{"compound": "ScInSn2", "space_group": "P4/mmm", "method": "r²SCAN", "Fermi-level DOS projected onto Sc 3d orbitals (per eV per Sc atom)": 0.91, "Fermi-level DOS projected onto In 5s orbitals (per eV per In atom)": 0.081, "Fermi-level DOS projected onto In 5p orbitals (per eV per In atom)": 0.26, "Fermi-level DOS projected onto Sn 5s orbitals (per eV per Sn atom)": 0.075, "Fermi-level DOS projected onto Sn 5p orbitals (per eV per Sn atom)": 0.32}
{"compound": "rhombohedral Ag2TlCsF6", "space_group": "R3", "method": "r²SCAN", "nearest-neighbour Tl–F distance [angstrom]": 2.18, "nearest-neighbour Ag–F distance [angstrom]": 2.38, "nearest-neighbour Cs–F distance [angstrom]": 2.92}
{"compound": "La2Rh3Ir", "space_group": "R-3m", "method": "r²SCAN", "mean Bader basin volume V_Bader of La [Å3]": 19.2, "mean Bader basin volume V_Bader of Rh [Å3]": 17.9, "mean Bader basin volume V_Bader of Ir [Å3]": 20.3}
{"compound": "tetragonal Be2Ir2CoFeSi2", "space_group": "P-4m2", "method": "r²SCAN", "Si 3p electron count per atom (filled states)": 2.7, "Si 3p-band center vs. E_F (occupied states) [eV]": -5.56}
{"compound": "tetragonal PtCuSr2O6", "space_group": "I4/m", "method": "r2SCAN+U", "mean Bader basin volume V_Bader of Sr [Å3]": 15.7, "mean Bader basin volume V_Bader of Cu [Å3]": 8.6, "mean Bader basin volume V_Bader of Pt [Å3]": 11.1, "mean Bader basin volume V_Bader of O [Å3]": 12.1}
{"compound": "tetragonal Ru5NbZr4", "space_group": "P4/mmm", "method": "r²SCAN", "net magnetization [T]": 0.013, "electron spin polarisation at ε_F [%]": 18}
{"compound": "tetragonal Pt5Pd2Mg", "space_group": "I4/mmm", "method": "r²SCAN", "DOS at the Fermi level [per eV per atom]": 0.85}
{"compound": "RbMnSn2Cl8", "space_group": "P-1", "method": "r2SCAN+U+rVV10", "magnetic moment per atom [μ_B/atom]": 0.33}
{"compound": "orthorhombic In6LaBa", "space_group": "Pmm2", "method": "r²SCAN", "second-order elastic constant C11 [GPa]": 70.5, "second-order elastic constant C12 [GPa]": 32.2, "second-order elastic constant C13 [GPa]": 34.9, "second-order elastic constant C22 [GPa]": 52.8, "second-order elastic constant C23 [GPa]": 34.4, "second-order elastic constant C33 [GPa]": 60.8}
{"compound": "tetragonal Ga4Au3MgLa2", "space_group": "P-4m2", "method": "r²SCAN", "CIE 1976 lightness": 78, "CIELAB a*": 1, "CIE b*": 3, "C*": 3}
{"compound": "monoclinic ordered SrW0.5Mo0.5O3", "space_group": "P2_1/c", "method": "HSE", "max abs(m) in Mo atomic spheres [μB]": 1.54, "max abs(m) in W atomic spheres [μB]": 0.40}
{"compound": "orthorhombic PtNi14Mo", "space_group": "Amm2", "method": "r²SCAN", "mean Bader basin volume V_Bader of Mo [Å3]": 12.4, "mean Bader basin volume V_Bader of Ni [Å3]": 10.8, "mean Bader basin volume V_Bader of Pt [Å3]": 16.2}
{"compound": "rhombohedral RhTbSr3O6", "space_group": "R-3c", "method": "r²SCAN", "average Sr Bader charge [e]": 1.58, "average Tb Bader charge [e]": 2.03, "average Rh Bader charge [e]": 1.18, "average O Bader charge [e]": -1.33}
{"compound": "triclinic C6H6CdN10O2S", "space_group": "P-1", "method": "r2SCAN + SOC", "r2SCAN+SOC band gap [eV]": 3.31}
{"compound": "trigonal PdSb2O6", "space_group": "P321", "method": "r²SCAN", "magnetic moment per atom [μ_B/atom]": 0.00}
{"compound": "hexagonal K2S", "space_group": "P6_3/mmc", "method": "r2SCAN+rVV10", "m*_DOS (electrons) [m₀]": 0.33, "effective DOS N_c (T = 300 K) [per cm³]": 4.8e+18, "energy separation between the two lowest conduction bands [eV]": 1.65, "effective hole mass [m₀]": 0.90, "m_h* (DOS) [m₀]": 1.0, "effective density of states in the valence band at 300 K [per cm³]": 2.6e+19}
{"compound": "KBaInSb2", "space_group": "C2/m", "method": "r2SCAN+rVV10", "E above hull [meV atom⁻¹]": 69, "E_coh [eV/atom]": 3.01, "mass density [g/cm^3]": 4.44, "heat of formation with spin-orbit effects included [eV/atom]": -0.737}
{"compound": "triclinic C36H30Cl4O2P2Ti", "space_group": "P-1", "method": "r2SCAN+rVV10", "Ti 3d electron count per atom (filled states)": 2.1, "Ti 3d-band center vs. VBM (occupied states) [eV]": -2.70, "H 1s electron count per atom (filled states)": 0.7, "H 1s-band center vs. VBM (occupied states) [eV]": -5.13, "C 2p electron count per atom (filled states)": 2.9, "C 2p-band center vs. VBM (occupied states) [eV]": -4.02}
{"compound": "orthorhombic Bi2ZnSr2", "space_group": "Ibam", "method": "r2SCAN+rVV10", "plasma frequency [eV]": 0.28, "RMS Fermi velocity [×10⁵ m/s]": 2.07, "plasma frequency along the direction where it is lowest [eV]": 0.24, "largest intraband plasma frequency [eV]": 0.32}
{"compound": "monoclinic VSnF2", "space_group": "C2/m", "method": "r²SCAN", "mean V spin moment together with the spin it induces in its surroundings [μB]": 2.96}
{"compound": "rhombohedral BaSc2O7B2", "space_group": "R32", "method": "r²SCAN", "Sc quadrupolar coupling constant C_Q (absolute value) [MHz]": 28.3, "highest ν_NQR(Sc) [MHz]": 6.06, "electric field gradient V_zz at B [×10²¹ V/m²]": 2.68, "B quadrupolar asymmetry parameter η_Q": 0.00, "B quadrupolar coupling constant C_Q (absolute value) [MHz]": 2.63, "highest ν_NQR(B) [MHz]": 1.32}
{"compound": "monoclinic Pt2Pd3Rh2", "space_group": "C2/m", "method": "r²SCAN", "Rh 4d electron count per atom (filled states)": 8.1, "Rh 4d-band center vs. E_F (occupied states) [eV]": -2.65, "Pd 4d electron count per atom (filled states)": 9.2, "Pd 4d-band center vs. E_F (occupied states) [eV]": -2.86, "Pt 5d electron count per atom (filled states)": 8.9, "Pt 5d-band center vs. E_F (occupied states) [eV]": -3.46}
{"compound": "Ca2Mo3O8", "space_group": "P-1", "method": "r2SCAN+U", "second-order elastic constant C45 [GPa]": -3.2, "second-order elastic constant C46 [GPa]": 7.5, "second-order elastic constant C56 [GPa]": 1.6}
{"compound": "tetragonal Pd9MnTi2", "space_group": "P4/mmm", "method": "r²SCAN", "modulus of rigidity [GPa]": 74.4, "elastic modulus [GPa]": 196, "Poisson ratio": 0.32, "mass density [g/cm^3]": 10.4, "inverse volume compressibility [GPa]": 181, "universal anisotropy index A^U": 1.1}